Computed values

Compound  Space group  Case  Functional  Remark  Result
Nb  Im-3m  Cd_Nb center  optB86b-vdW on r2SCAN geometries  not checked against measurements  solution energy (against bulk Cd) 0.36 eV
baddeleyite-type HfO2  -  nearest-neighbor Ba_Hf–S_O pair, most stable geometry for each charge state  HSE  not checked against measurements  change in formation energy at a hydrostatic volume change of -1.5% (charge +2, Fermi level at the valence band top) 380 meV; change in formation energy at a hydrostatic volume change of +1.5% (charge +2, Fermi level at the valence band top) -405 meV; change in formation energy at -2% biaxial strain in the (001) plane (charge +2, Fermi level at the valence band top) 783 meV; change in formation energy at +2% biaxial strain in the (001) plane (charge +2, Fermi level at the valence band top) -912 meV; change in formation energy at -1% strain under uniaxial stress along [100] (charge +2, Fermi level at the valence band top) 110 meV; change in formation energy at +1% strain under uniaxial stress along [100] (charge +2, Fermi level at the valence band top) -122 meV
CMo2  Pbcn  migration of the N interstitial, N on the C site with that C atom displaced, slowest direction, along [100]  RPBE + harmonic transition-state theory on rescaled r2SCAN geometries and vibrations  not checked against measurements; the lowest interstitial has a host atom off its site, which may take a high barrier to reach; in the undisturbed crystal it would dissolve less, bind to vacancies more strongly and perhaps move faster; one saddle of the network is mostly a move of host atoms, with an assumed prefactor; most of the impurity would be trapped at vacancies, so a measured diffusivity would be lower; reaching this path from the most stable site may cost more  log10 of the diffusivity in m²/s (100 °C) -38.9; log10 of the diffusivity in m²/s (400 °C) -24.7; log10 of the diffusivity in m²/s (800 °C) -18.1; activation energy of diffusion (Arrhenius slope at 400 °C) 2.36 eV; log10 of the diffusion prefactor D0 in m²/s (400 °C) -7.0
amorphous indium gallium zinc oxide with an atomic ratio of In:Ga:Zn = 1:3:2  -  metal with a share of the trapped electrons at an O vacancy (charge 0)  HSE06 on r2SCAN geometries  such values missed their lab check, which had only other elements; a learned potential made the glass; some sites include a lasting rearrangement of the glass  size of the quadrupole coupling C_Q of ¹¹⁵In (mean over 15 sites where that is In) 305 MHz; size of the quadrupole coupling C_Q of ¹¹⁵In (lowest of 15 sites where that is In) 182 MHz; size of the quadrupole coupling C_Q of ¹¹⁵In (highest of 15 sites where that is In) 434 MHz; scatter (1σ) of the size of the quadrupole coupling C_Q of ¹¹⁵In (over 15 sites where that is In) 73 MHz; size of the quadrupole coupling C_Q of ¹¹⁵In (mean over the 6 sites where it's bonded to 3 O) 338 MHz; size of the quadrupole coupling C_Q of ¹¹⁵In (mean over the 7 sites where it's bonded to 4 O) 278 MHz
SnS-type monolayer of Sn2STe (Sn and S above, Sn and Te below)  -  displacement oriented along the diagonal, cell and atoms relaxed  r2SCAN+rVV10  not checked against measurements; the gap closes away from the polar form, so it's sensitive to the k-mesh  energy relative to the polar form 52.37 meV per 4-atom cell
surface-fluorinated β-Ga2O3(010), 11.6 F nm⁻²  -  ligand transfer F* + AlCl(CH3)2 → Cl* + AlF(CH3)2, which hands Cl to a top Ga atom (originally bonded to 3 F and 2 O; already with 1 Cl in place of as many F), surface unit cell of 1.37 nm²  rev-vdW-DF2//r2SCAN+rVV10  not checked against measurements; the surface is metastable, as it has a lower form  energy of the most strongly bound state found (relative to the separated reactants) -2.49 eV
amorphous InGaZnO4 with 6.9 OH per nm²  -  gain peak (mostly the O-H stretch of weakly hydrogen-bonded OH bonded to Ga and W) in the infrared difference spectrum (after less before, reacting groups only, field normal to the surface, 20 cm-1 line width) of the step O-H* + WF6 → O-WF5* + HF, 1.2 nm² cell  r2SCAN+rVV10  such values missed their lab check in r2SCAN+rVV10; one small patch, and a learned potential made the glass; the product may have lower forms  harmonic wavenumber 3646 cm-1
reaction Ru(tmm)(CO)3(g) + 4 H2O(g) → Ru(s) + 7 CO(g) + 7 H2(g)  -  tmm: trimethylenemethane  ωB97M-V with measured sublimation enthalpies  this method missed its lab check  reaction enthalpy at 298 K 5.70 eV
Nb(CH3)3Cl2 adsorbed on Si-terminated NbSi2(10-12) precovered with 5.2 I per nm²  -  1.53 nm² cell  rev-vdW-DF2  this method missed its lab check on clean surfaces; it binds differently on the clean surface  change in adsorption energy from the clean surface (positive if weaker) 1.07 eV
4H-SiC(0001) (top Si atoms each bonded to one H) after replacing 12.2 H/nm² with I  -  reaction H(surface) + HI(g) → I(surface) + H2(g), surface unit cell of 0.98 nm²  RPA@PBEsol//r2SCAN+rVV10  r2SCAN+rVV10 missed its lab check on metals; a rebuilt layer, which a real surface needn't reach; on the hexagonally stacked one of this polytype's two terraces  mean reaction energy (from zero up to this coverage) 0.77 eV
quartz (O2Si)  P3221  nearest-neighbor S_O–O_i pair, charge -1, spin 1/2, about C1 symmetry, nucleus: O with 2 Si at 1.59 to 1.77 Å, part of the defect, 2.4 Å from the atom with the most spin  r2SCAN on HSE06 geometries  this charge is never the stable one  net spin on the atom (in its Voronoi cell) 0.194 electrons
(V_O + H) complex near the interface of a HfO2/SiO2 stack on a Si(001) substrate (model 2)  -  2.6 Å deep in a-SiO2 from interface 1 (top (001) surface of Si)  HSE  one site in one model; this method missed its lab check  transition level above valence band of Si (+1/0) 0.34 eV; transition level above valence band of Si (0/-1) 0.89 eV
m-O2Zr  -  nearest-neighbor Al_Zr–Ta_Zr pair, most stable geometry for each charge state  HSE  not checked against measurements  relaxation volume (charge 0) -9.1 Å³; slope of the formation energy with tensile biaxial strain in the (001) plane (charge 0) 257 meV/%; slope of the formation energy with tensile strain under uniaxial stress along [100] (charge 0) 62 meV/%
diamond cubic Si  Fd-3m  N on Si's site next to interstitial C, net spin 1 μB at charge 0 and 0 μB at charge -1  DD-r2SCAN  such values missed their lab check  relaxation energy (charge 0, from the geometry of charge -1) 0.17 eV; Huang Rhys factor (charge 0, from the geometry of charge -1) 5.7; effective phonon energy (charge 0, along the 0/-1 configuration coordinate) 30 meV; relaxation energy (charge -1, from the geometry of charge 0) 0.15 eV; Huang Rhys factor (charge -1, from the geometry of charge 0) 4.8; effective phonon energy (charge -1, along the 0/-1 configuration coordinate) 32 meV
diamond (Fd-3m) with Sb on 0.781% of the C sites (1.4×10²¹ cm⁻³)  -  periodic array of neutral dopants, at the undoped r2SCAN lattice, no spin-orbit coupling  TASK on r2SCAN geometries  not checked against measurements  Fermi level above the conduction band edge (undoped host with as many electrons in jellium) 0.284 eV
alpha-Al2O3  R-3c  F on O's site next to Hf on Al's site, charge -1, spin 1/2, about C1 symmetry, nucleus: O with 4 Al at 1.86 to 1.98 Å, 3.28 Å from the atom with the most spin  DD-PBE0 on HSE06 geometries  -  isotropic ¹⁷O hyperfine coupling a -9.66 MHz; axial ¹⁷O hyperfine coupling b (A∥ = a + 2b) -1.54 MHz; quadrupole coupling eQVzz/h of ¹⁷O 2.46 MHz; net spin on the atom (in its Voronoi cell) 0.015 electrons
interstitial zinc near the interface between amorphous HfO2 and the underlying amorphous InGaZn4O7  -  1.0 Å into the amorphous InGaZn4O7 from interface 2, bonded to 4 O at charge +2  HISS  one site in one model; shallow levels aren't counted; includes a wider rearrangement of the stack; the defect moves or rebonds away from this site  stable charge across the gap of amorphous InGaZn4O7 2 e
transition state of the gas-phase protolysis MoH2Cp2 + (CH3)2NNH2 → MoH(CH3N(CH3)NH)Cp2 + H2  -  singlet pathway  ωB97X-D3(BJ)  -  magnitude of the imaginary frequency 593 cm-1; Mo-H distance (additional bond between the two reactants) 2.39 Å; Mo-H Mayer bond order (additional bond between the two reactants) 0.16; total Hirshfeld charge on the first reactant's atoms -0.08 e
aqueous conversion of [In(C3H4N2)2(OH)(H2O)3]²⁺ (octahedral, singlet, ligand bound by 2 ring N, protonated at ring N ×2) to [In(C3H4N2)2(OH)(H2O)2]²⁺ (trigonal bipyramidal, singlet, ligand bound by 2 ring N, protonated at ring N ×2)  -  balanced by liquid water; ligand, in any protonation state: imidazole  LC-ωPBE-D3(BJ)/SMD//B3LYP-D4 with no outer waters  not checked against measurements  standard Gibbs energy change at 25 °C 8.9 kJ/mol
c-In2O3  -  nearest-neighbor N_O–H_i pair, M_tot = 1 μ_B at q = +1, M_tot = 0 μ_B at q = 0, metastable state at q = 0  r2SCAN + one-dimensional multiphonon theory with HSE06 coupling  one charge is never the lowest (negative U); the host also self-traps holes; from an extrapolated curve; such values missed their lab check badly, and real capture can be far faster  direct multiphonon capture cross-section at 300 K (hole capture at charge 0) 9.6e-16 cm²
Al7GaN8  Cm  Ag_Al center, ordered-alloy cell, site 2a, N coordination number 4, mean interatomic distance to these N atoms 1.90 Å  DD-RSH-CAM  -  emission width at 300 K (electron capture at charge -1) 0.55 eV
gaseous AsHCl2  -  name: dichloroarsine  G0W0@ωB97X-D3(BJ)//ωB97X-D3(BJ)  not checked against measurements  binding energy of occupied level 7 (counted from the highest, with levels of like energy grouped) 20.2 eV; binding energy of occupied level 8 (counted from the highest, with levels of like energy grouped) 25.3 eV; binding energy of occupied level 9 (counted from the highest, with levels of like energy grouped) 26.3 eV
a-GaZnO (Ga:Zn = 1:2)  -  O atom (bonded to 1 Ga and 3 Zn; 3.76 Å from the defect) at interstitial H (charge -1; as a hydroxyl; nearest metals Zn at 2.2 Å, Zn at 2.4 Å, Zn at 2.4 Å, Zn at 2.5 Å and Zn at 2.6 Å)  r²SCAN  such values missed their lab check; a learned potential made the glass; metals trap two of the electrons, and in HSE06 such forms are almost never as stable as charge +1; includes a lasting rearrangement of the glass  quadrupole coupling C_Q of ¹⁷O 2.59 MHz; field-gradient asymmetry η 0.39
AlGaSb2  P-4m2  Ta_i center, ordered alloy  HSE  a lower state may be missing; this method missed its lab check  highest stable charge 2 e; lowest stable charge 0.00 e
adsorbed Pd6 cluster on the basal plane of monolayer 1T-PtSe2  -  lowest-energy structure lying parallel to the surface  r2SCAN+rVV10  -  shortest Pd-Pd distance within the cluster 2.64 Å; shortest distance to a surface Se atom 2.40 Å; net Bader charge on the cluster 0.23 e; net Hirshfeld spin moment on the cluster 0.0 μB; adhesion energy against the free cluster frozen in this shape (positive if bound) 9.04 eV
F_O defect in a-In-Ga-Zn-O with a cation ratio of In:Ga:Zn = 4:1:1  -  mean value over the sites  HSE06 + transition-state theory with r2SCAN prefactors  a learned potential made the glass; not checked against measurements; a lower hop is often missed; one hop doesn't show how mobile it is  log10 of the lowest-barrier hop's rate per second (charge +1, F moves to another place, at 100 °C) -8.8; log10 of the lowest-barrier hop's rate per second (charge +1, F moves to another place, at 250 °C) -2.5; log10 of the lowest-barrier hop's rate per second (charge +1, F moves to another place, at 400 °C) 1.0
O vacancy with 2 N in place of 2 O beside it near the interface of amorphous HfO2 on amorphous In2O3  -  1.3 Å into the a-In2O3 from interface 1  r²SCAN  one site in one model; shallow levels aren't counted; the defect moves or rebonds away from this site; a more oxidized form may be more stable  stable charge with the Fermi level at the VBM of amorphous In2O3 6 e; stable charge with the Fermi level at the CBM of amorphous In2O3 5 e
α-PbO2-type TiO2 supercell of 16 formula units with 1 Ti replaced by Nd and another 1 by Ta  -  energetically preferred among sampled configurations, mechanically free, P1 structure  HSE06 on r2SCAN+rVV10 geometries  not checked against measurements; the α-PbO2-type cell is partly reconstructed; the α-PbO2-type cell's phonons weren't tested; 4f levels left out  calculated band gap 4.3 eV
reaction Rh(acac)(cod)(g) + BH3(g) → Rh(s) + BH2OC(CH3)(CHC(CH3)(O))(g) + 19/20 CHCCHCHCCH(g) + 23/10 CH4(g)  -  acac: acetylacetonate, cod: 1,5-cyclooctadiene  RPBE//rev-vdW-DF2  this method missed its lab check, putting depositions too far uphill  electronic reaction energy 0.17 eV; reaction free energy with each gas at 1 bar (200 °C) -2.09 eV; reaction free energy with each gas at 1 bar (300 °C) -2.53 eV; reaction free energy with each gas at 1 bar (400 °C) -2.96 eV
ZnO  P63mc  wurtzite structure, in compression along [0001], other stresses relaxed  r²SCAN  -  Young's modulus (at small strain) 146 GPa
gas-phase dissociation FeCpEt(CO)2⁻ → FeEt(CO)2 + Cp⁻  -  -  ωB97M-V//ωB97X-D3(BJ)  not checked against measurements; the double hybrid and the other functionals disagree  dissociation energy at 0 K 1.72 eV
post-reactive complex for WH3(O)F + AlH3 → WH4(O) + AlH2F (ligand exchange, gas phase)  -  in the singlet electronic state  ωB97X-D3(BJ)  -  entropy at 298 K and 1 bar relative to the separated reactants -152.1 J/(mol K); W-Al distance (additional bond between the two reactants) 2.73 Å; W-Al Mayer bond order (additional bond between the two reactants) 0.24; W-H distance (additional bond between the two reactants) 1.81 Å; W-H Mayer bond order (additional bond between the two reactants) 0.63; O-Al distance (additional bond between the two reactants) 1.85 Å